DFT results

We ran r²SCAN ΔSCF on r²SCAN+rVV10 geometries on a surface O atom (bonded to 2 Hf, and to C of the adsorbate; accepting an H bond from O; 0.1 Å below the adsorbate-free surface's top heavy atom) beside intact adsorbed hexafluoroacetylacetone (enol) on hydroxylated monoclinic HfO2(001), with 7.6 bridging OH per nm² (coverage 0.95 per nm²) (remark: its lab check passed, but had no case like this; at best metastable, as a reacted form is lower) and found that its O 1s core-level binding energy (CLBE, from the surface's pre-adsorption vacuum level, aligned to one measured peak) is 537.06 eV, its O 1s binding energy shift relative to the substrate peak is 1.76 eV, its initial-state part of BE(O 1s) − BE(substrate O 1s) is 1.14 eV and its relaxation contribution to the O 1s chemical shift with respect to the substrate peak is 0.62 eV.

We ran r²SCAN ΔSCF on r²SCAN+rVV10 geometries on an O atom (bonded to H and C, and to La of the surface) of intact adsorbed acetic acid on bare hexagonal La2O3(0001) (coverage 0.83 per nm²) (remark: its lab check passed, but had no case like this; at best metastable, as a reacted form is lower; a little less sure, as it converged slowly) and found that its O 1s core-level binding energy (CLBE, from the surface's pre-adsorption vacuum level, aligned to one measured peak) is 536.95 eV.

When an O atom (bonded to C, and to Ti of the surface; accepting an H bond from O) of intact adsorbed hexafluoroacetylacetone (enol) on clean anatase-TiO2(101) slab (surface concentration Γ = 0.86 nm⁻²) is calculated with HSE06 ΔSCF on r²SCAN+rVV10 geometries (remark: its lab check passed, but had no case like this; at best metastable, as a reacted form is lower), the O 1s core-level binding energy (CLBE, from the surface's pre-adsorption vacuum level, aligned to one measured peak) is 536.91 eV and the O 1s binding energy shift relative to the substrate peak is 1.26 eV.

When a surface O atom (bonded to H and Ga, and to Ti of the adsorbate; 1.2 Å below the adsorbate-free surface's top heavy atom) beside the adsorbed product of the step O-TiCl3* + H2O → O-TiCl2(OH)* + HCl (earlier: TiCl4 binds at O-H and loses Cl as HCl) on amorphous InGaZnO4 with 6.9 OH groups/nm² (surface concentration Γ = 0.86 nm⁻²) is calculated with PBEsol ΔSCF on r²SCAN+rVV10 geometries (remark: its lab check passed, but had no case like this; one small patch, and a learned potential made the glass; the surface is metastable, as it has a lower form; the product may have lower forms), the O 1s core-level binding energy (CLBE, from the surface's pre-adsorption vacuum level, aligned to one measured peak) is 536.51 eV and the O 1s binding energy shift relative to the substrate peak is 1.87 eV.

We ran r²SCAN ΔSCF on r²SCAN+rVV10 geometries on an O atom (bonded to C, and to Zr of the surface; O-C 1.17 Å, O-surface Zr 2.43 Å; one of 2 alike) of intact adsorbed W(CO)6 on ZrO2(-111) (monoclinic, clean surface) (surface concentration Γ = 0.75 nm⁻²) (remark: its lab check passed, but had no case like this) and found that its O 1s core-level binding energy (CLBE, from the surface's pre-adsorption vacuum level, aligned to one measured peak) is 537.91 eV, its O 1s binding energy shift relative to the substrate peak is 2.76 eV, its initial-state part of BE(O 1s) − BE(substrate O 1s) is 2.13 eV and its relaxation contribution to the O 1s chemical shift with respect to the substrate peak is 0.63 eV.

We ran PBEsol ΔSCF on r²SCAN+rVV10 geometries on a surface O atom (bonded to 4 Zn; 1.7 Å below the adsorbate-free surface's top heavy atom) beside reacted XeF2 (split into FXe (on O) and F (on Zn)) on fluorinated wurtzite ZnO(10-10), with 11.9 F per nm² (coverage 0.75 per nm²) (remark: its lab check passed, but had no case like this; the surface is metastable, as it has a lower form; other products may be lower) and found that its O 1s core-level binding energy (CLBE, from the surface's pre-adsorption vacuum level, aligned to one measured peak) is 537.11 eV and its O 1s binding energy shift relative to the substrate peak is -0.08 eV.

When an O atom (in C3H6O2; bonded to H and C; donating an H bond to O) of reacted EtCOOH (turned into C4H9O2 (with CH3 from the slab, on Si)) on a-SiO2 with 2.1 OSiMe3/nm² and 2.1 OH/nm² (surface concentration Γ = 0.69 nm⁻²) is calculated with PBEsol ΔSCF on r²SCAN+rVV10 geometries (remark: its lab check passed, but had no case like this; one small patch, and a learned potential made the glass; the surface is metastable, as it has a lower form; other products may be lower), the O 1s core-level binding energy (CLBE, from the surface's pre-adsorption vacuum level, aligned to one measured peak) is 537.32 eV and the O 1s binding energy shift relative to the substrate peak is -0.22 eV.

We ran RPBE ΔSCF on r²SCAN+rVV10 geometries on an O atom (bonded to C, and to 3 Co of the surface) of intact adsorbed acetone on bare Co(0001) slab (surface concentration Γ = 1.19 nm⁻²) and found that its O 1s BE (vs. E_F, one-point calibration to experiment) is 531.46 eV.

When an O atom (in OS; bonded to S, and to Ti of the surface) of reacted SOCl2 (split into OS (on Ti) and 2 × Cl (on Ti)) on clean TiN(100) (surface concentration Γ = 0.86 nm⁻²) is calculated with RPBE ΔSCF on r²SCAN+rVV10 geometries (remark: its lab check passed, but had no case like this; other products may be lower), the O 1s BE (vs. E_F, one-point calibration to experiment) is 530.50 eV.

When an O atom (in CHO2; bonded to C, and to In of the surface; one of 2 alike) of reacted HCOOH (split into CHO2 (on In) and H (on O)) on fluorinated bixbyite In2O3(111), with 3.4 bridging F per nm² (coverage 0.56 per nm²) is calculated with PBEsol ΔSCF on r²SCAN+rVV10 geometries (remark: its lab check passed, but had no case like this; other products may be lower), the O 1s core-level binding energy (CLBE, from the surface's pre-adsorption vacuum level, aligned to one measured peak) is 537.67 eV and the O 1s binding energy shift relative to the substrate peak is 2.09 eV.

When an O atom (in a molecule with no bond to the surface; bonded to H and C; accepting an H bond from N, donating an H bond to N) of intact adsorbed BuOH on β-Si3N4 (0001) with surface densities of 6.0 nm⁻² for NH2 and 6.0 nm⁻² for NH (surface concentration Γ = 0.67 nm⁻²) is calculated with HSE06 ΔSCF on r²SCAN+rVV10 geometries (remark: its lab check passed, but had no case like this), the O 1s core-level binding energy (CLBE, from the surface's pre-adsorption vacuum level, aligned to one measured peak) is 536.10 eV.

We ran r²SCAN ΔSCF on r²SCAN+rVV10 geometries on a surface O atom (bonded to H and 2 Mg, and to Mo of the adsorbate; donating 2 H bonds to O; 0.5 Å above the adsorbate-free surface's top heavy atom) beside intact adsorbed MoO2Cl2 on hydroxylated MgO(111), with 13.1 bridging OH per nm² (coverage 1.09 per nm²) (remark: its lab check passed, but had no case like this; a bond of the surface opens) and found that its O 1s core-level binding energy (CLBE, from the surface's pre-adsorption vacuum level, aligned to one measured peak) is 534.64 eV, its O 1s binding energy shift relative to the substrate peak is 2.41 eV, its initial-state part of BE(O 1s) − BE(substrate O 1s) is 2.63 eV and its relaxation contribution to the O 1s chemical shift with respect to the substrate peak is -0.22 eV.

When a surface O atom (bonded to 2 Ta, and to Zr of the adsorbate; 2.6 Å below the adsorbate-free surface's top heavy atom) beside the adsorbed product of the step O-Zr(NMe2)3* + H2O → O-Zr(NMe2)2(OH)* + HNMe2 (earlier: Zr(NMe2)4 binds at O-H and loses NMe2 as HNMe2) on amorphous Ta2O5 with 4.7 OH groups/nm² (surface concentration Γ = 0.79 nm⁻²) is calculated with PBEsol ΔSCF on r²SCAN+rVV10 geometries (remark: its lab check passed, but had no case like this; one small patch, and a learned potential made the glass; the surface is metastable, as it has a lower form; one NMe2 had taken a further hydrogen beforehand, which the equation doesn't show; the product may have lower forms), the O 1s core-level binding energy (CLBE, from the surface's pre-adsorption vacuum level, aligned to one measured peak) is 535.64 eV and the O 1s binding energy shift relative to the substrate peak is 0.30 eV.

When a surface O atom (bonded to 3 Cu, and to Si of the adsorbate; 0.3 Å above the adsorbate-free surface's top heavy atom) beside reacted Si2Cl6 (split into Cl4Si2 (on Cu and O) and 2 × Cl (on Cu)) on clean Cu2O(111) (surface concentration Γ = 0.81 nm⁻²) is calculated with HSE06 ΔSCF on r²SCAN+rVV10 geometries (remark: its lab check passed, but had no case like this; another termination may be more stable; the surface is metastable, as it has a lower form; other products may be lower; less sure, as electrons probably drifted into a level that the hole pulls down), the O 1s core-level binding energy (CLBE, from the surface's pre-adsorption vacuum level, aligned to one measured peak) is 536.18 eV and the O 1s binding energy shift relative to the substrate peak is 0.51 eV.

We ran PBEsol ΔSCF on r²SCAN+rVV10 geometries on a surface O atom (bonded to 2 Ir, and to Ti of the adsorbate; 0.3 Å above the adsorbate-free surface's top heavy atom) beside reacted TiBr4 (split into Br3Ti (on Ir and O) and Br (on Ir)) on Ir(111) with a quarter monolayer of O adsorbed at fcc hollows in a (2×2) pattern (surface concentration Γ = 0.98 nm⁻²) (remark: its lab check passed, but had no case like this; other products may be lower) and found that its O 1s BE (vs. E_F, one-point calibration to experiment) is 530.06 eV.

We ran LAK ΔSCF on r²SCAN geometries on an O atom (bonded to 2 Hf at 1.99 to 2.11 Å and 2 Zr at 2.14 to 2.82 Å; 3.3 Å from the defect's centre; 3.9 Å into the orthorhombic Hf0.5Zr0.5O2 from the electrode's outer plane that the polarization points towards) at N on O's site (1.5 Å outside the electrode's outer plane that the polarization points towards) in a stack of orthorhombic Hf0.5Zr0.5O2 between TiN(111) electrodes with 5.6 more O per nm² (remark: atoms' shifts narrowly missed their lab check; one small model of the interface; the oxide has a head-to-head domain wall; the oxide's binding energies are probably too high) and found that its Fermi-level-referenced O 1s binding energy (calibrated with one measured line) is 531.45 eV.

When an O atom (in Cl2MoO2; bonded to Mo, and to Si of the surface) of reacted MoO2Cl2 (turned into Cl3MoO2 (with Cl from the slab, on Si)) on Si0.5Ge0.5(100)-(2×1), with one Cl on each dimer atom (coverage 0.82 per nm²) is calculated with PBEsol ΔSCF on r²SCAN+rVV10 geometries (remark: its lab check passed, but had no case like this; one random arrangement of the alloy; other products may be lower; less sure, as electrons probably drifted into a level that the hole pulls down), the O 1s core-level binding energy (CLBE, from the surface's pre-adsorption vacuum level, aligned to one measured peak) is 536.73 eV.

When an O atom (in HO2; bonded to O, and to Ga of the surface) of reacted H2O2 (split into HO2 (on Ga) and H (on N)) on clean GaN(10-10) (surface concentration Γ = 1.01 nm⁻²) is calculated with HSE06 ΔSCF on r²SCAN+rVV10 geometries (remark: its lab check passed, but had no case like this; other products may be lower; less sure, as electrons probably drifted into a level that the hole pulls down), the O 1s core-level binding energy (CLBE, from the surface's pre-adsorption vacuum level, aligned to one measured peak) is 536.90 eV.

When an added O atom (bonded to 1 Si at 1.58 Å and 1 Ti at 1.84 Å with an angle of 134°; 1.8 Å into the amorphous SiO2 from the electrode's outer plane) at interstitial O (1.8 Å into the amorphous SiO2 from the electrode's outer plane) in a stack of TiN(001)–amorphous SiO2–TiN(001) junction with O added at an areal density of 1.7 nm⁻² is calculated with r²SCAN ΔSCF (remark: atoms' shifts narrowly missed their lab check; one small model of the interface; the oxide's binding energies are probably too high), the Fermi-level-referenced O 1s binding energy (calibrated with one measured line) is 530.56 eV.

We ran PBEsol ΔSCF on r²SCAN+rVV10 geometries on an O atom (bonded to 2 Si and Ti of the surface) of reacted SO2 (split into 2 × O (on Si and Ti) and S (on Si and Ti)) on bare (001) surface of C54-TiSi2 (surface concentration Γ = 0.64 nm⁻²) (remark: its lab check passed, but had no case like this; the thin slab distorts; the surface is metastable, as it has a lower form; other products may be lower) and found that its O 1s BE (vs. E_F, one-point calibration to experiment) is 531.44 eV.

When an O atom (in a molecule with no bond to the surface; bonded to H and C; accepting 2 H bonds from O, donating an H bond to O) of intact adsorbed BuOH on hydroxylated α-Al2O3(0001), with 15.3 bridging OH per nm² (coverage 0.73 per nm²) is calculated with r²SCAN ΔSCF on r²SCAN+rVV10 geometries, the O 1s core-level binding energy (CLBE, from the surface's pre-adsorption vacuum level, aligned to one measured peak) is 536.71 eV, the O 1s binding energy shift relative to the substrate peak is 2.47 eV, the initial-state part of BE(O 1s) − BE(substrate O 1s) is 1.64 eV and the relaxation contribution to the O 1s chemical shift with respect to the substrate peak is 0.83 eV.

When an O atom (in C5MoO5; bonded to C, and to Ni of the surface; one of 2 alike) of reacted Mo(CO)6 (split into C5MoO5 (on Ni) and CO (on Ni)) on bare Ni(111) slab (surface concentration Γ = 1.20 nm⁻²) is calculated with PBEsol ΔSCF on r²SCAN+rVV10 geometries (remark: its lab check passed, but had no case like this; other products may be lower), the O 1s BE (vs. E_F, one-point calibration to experiment) is 531.04 eV.

We ran PBEsol ΔSCF on r²SCAN+rVV10 geometries on a surface O atom (bonded to H and Ga, and to Ti of the adsorbate; 0.4 Å below the adsorbate-free surface's top heavy atom; one of 2 alike) beside the adsorbed product of the step O-H* + TiCl4 → O-TiCl3* + HCl on hydroxylated β-Ga2O3(010) (5.8 terminal OH/nm², 5.8 bridging OH/nm²) (surface concentration Γ = 0.73 nm⁻²) (remark: its lab check passed, but had no case like this; the product may have lower forms) and found that its O 1s core-level binding energy (CLBE, from the surface's pre-adsorption vacuum level, aligned to one measured peak) is 537.26 eV and its O 1s binding energy shift relative to the substrate peak is 1.49 eV.

We ran r²SCAN ΔSCF on r²SCAN+rVV10 geometries on an O atom (bonded to H and C) of intact adsorbed acetic acid on clean In0.5Ga0.5As(110) (surface concentration Γ = 0.69 nm⁻²) (remark: its lab check passed, but had no case like this; the alloy is an ordered stand-in; less sure, as electrons probably drifted into a level that the hole pulls down) and found that its O 1s core-level binding energy (CLBE, from the surface's pre-adsorption vacuum level, aligned to one measured peak) is 538.77 eV.

When a surface O atom (bonded to H and Al; accepting an H bond from N, donating an H bond to O; level with the adsorbate-free surface's top heavy atom) beside reacted NH3 (turned into NH4 (with H from the slab, with no bond to the surface)) on AlN(0001) with OH (θ = 3/4) and H2O (θ = 1/4) coadsorbed on separate top-layer Al atoms (surface concentration Γ = 1.00 nm⁻²) is calculated with PBEsol ΔSCF on r²SCAN+rVV10 geometries (remark: its lab check passed, but had no case like this; the slab has an unscreened polarization field; the surface is metastable, as it has a lower form; the slab's own field lowers the top's lines by roughly 0.55 eV against the substrate's; other products may be lower), the O 1s core-level binding energy (CLBE, from the surface's pre-adsorption vacuum level, aligned to one measured peak) is 536.00 eV.

When an O atom (bonded to C and Si; one of 2 alike) of intact adsorbed SiPh(OMe)3 on bare Cu(111) (coverage 0.67 per nm²) is calculated with PBEsol ΔSCF on r²SCAN+rVV10 geometries (remark: its lab check passed, but had no case like this; the hole is probably overscreened in this small cell; a charge-transfer final state, so the main line may lie higher), the O 1s BE (vs. E_F, one-point calibration to experiment) is 533.12 eV.

When a surface O atom (bonded to Ru, and to Si of the adsorbate; 0.7 Å above the adsorbate-free surface's top heavy atom) beside intact adsorbed SiH2(NMe2)2 on O(2×2)/Ru(0001) surface with hcp-site O at 1/4 ML coverage (surface concentration Γ = 0.99 nm⁻²) is calculated with RPBE ΔSCF on r²SCAN+rVV10 geometries (remark: its lab check passed, but had no case like this; at best metastable, as a reacted form is lower; a bond of the surface opens), the O 1s BE (vs. E_F, one-point calibration to experiment) is 529.30 eV.

When a surface O atom (bonded to 2 Sn, and to In of the adsorbate; 0.7 Å below the adsorbate-free surface's top heavy atom; one of 2 alike) beside the adsorbed product of the step O-H* + O-InMe2* → (O)2InMe* + CH4 (earlier: InMe3 binds at O-H and loses Me as CH4) on hydroxylated rutile SnO2(110), with 4.7 terminal OH and 4.7 bridging OH per nm² (coverage 0.78 per nm²) is calculated with PBEsol ΔSCF on r²SCAN+rVV10 geometries (remark: its lab check passed, but had no case like this; the product may have lower forms), the O 1s core-level binding energy (CLBE, from the surface's pre-adsorption vacuum level, aligned to one measured peak) is 535.46 eV and the O 1s binding energy shift relative to the substrate peak is -0.48 eV.

We ran PBEsol ΔSCF on r²SCAN+rVV10 geometries on an O atom (bonded to 2 Si and Co of the surface) of reacted RuO4 (split into O3Ru (on Co and Si) and O (on Co and Si)) on adsorbate-free CoSi2(111) cut to expose an intact Si-Co-Si sandwich layer (surface concentration Γ = 0.91 nm⁻²) (remark: its lab check passed, but had no case like this; other products may be lower) and found that its O 1s BE (vs. E_F, one-point calibration to experiment) is 530.81 eV.

We ran HSE06 ΔSCF on r²SCAN+rVV10 geometries on a surface O atom (bonded to H and Si, and to Al of the adsorbate; donating an H bond to O; 1.3 Å below the adsorbate-free surface's top heavy atom) beside intact adsorbed AlMe2Cl on amorphous Si2N2O with 1.7 NH2, 3.4 OH and 3.4 NH per nm² (coverage 0.85 per nm²) (remark: its lab check passed, but had no case like this; one small patch, and a learned potential made the glass; the surface is metastable, as it has a lower form) and found that its O 1s core-level binding energy (CLBE, from the surface's pre-adsorption vacuum level, aligned to one measured peak) is 537.80 eV and its O 1s binding energy shift relative to the substrate peak is 1.48 eV.